Calculated properties

formula; space group; case; functional; remark; result
NaLiMgCoF6; R3; -; r2SCAN+rVV10; doubtful: it includes the strain energy of another functional's geometry; E_form -3.1 eV atom⁻¹
Co2AuSn4; R-3m; Ni at the Co position (NiCo), 1/8 substitution; r2SCAN; -; density of states N(E) averaged over approximately EF ± 0.4 eV 0.507 states/eV per atom
La2ZnO4; P-1; -; r2SCAN; -; "calculated largest energy gap near the Fermi level 3.570 eV; calculated energy of the lowest unoccupied state relative to the highest occupied state 3.570 eV"
Ag3Cu(1 1 0) surface; P4/mmm; d_slab = 6.0 Å; HSE03; -; electron work function 4.1 eV
VIr2(0 0 1) surface; I4_1/amd; d_slab = 17.3 Å; r2SCAN; -; "density of states N(E) averaged over approximately EF ± 0.2 eV 0.763 states/eV per atom; DOS spin polarization near EF 34.80 %; largest atomic spin magnetic moment 1.152 μB"
Ba2CaS3; Immm; -; PBEsol; -; atomic volume 29 Å³/atom
Sr4Ag(0 1 0) surface; Fdd2; d_slab = 7.5 Å; PET-OMAD-S (machine-learned potential); -; surface energy σ 0.4 J/m²
Pd6AuIn8; R-3; neutral Pd vacancy, 30-atom cell, from the pure elements; WC; doubtful: it includes the strain energy of another functional's geometry; defect formation energy 1.3 eV